First-principles data

Crystal & Space group & System & Method & E$_{surf}$ [J m⁻²] \\
\hline
(11-20)-oriented Si$_3$C surface & R3m & 5.1 Å thick film & PBE & 1.02 \\